r²SCAN run on BiZn8Co15S32 (R-3m, rhombohedral) finished: magnetic moment per atom = 0.00 μ_B/atom
r2SCAN for the defects, against the other code's G0W0 band edges run on K5DyO4 (Pmmn, orthorhombic) finished: p-type Fermi-level pinning energy relative to the G₀W₀ valence band maximum = 1.84 eV, n-type doping limit below the G0W0 CBM = -0.13 eV
r²SCAN run on Sr6CdZr(BO3)6 (R-3, rhombohedral) finished: crystal density = 4.45 g/cm^3, signed distance to the hull of all other phases (positive above) = 0 meV atom⁻¹, E_coh = 6.30 eV per atom
r²SCAN run on ScZr3C3Sb (P6_3mc, hexagonal) finished: cell volume per atom = 15.5 Å^3/atom